W_Hf near the a-HfO₂/monolayer WS₂ interface, layer: amorphous HfO₂, distance from interface 1: 5.7 Å, bonded atoms: 6 O
functional: TASK
remark: one site in one model; one charge is only metastable; the same calculation in HSE06 missed its lab check
trap level Et(+1/0) measured from EV of the WS₂ monolayer: 2.33 eV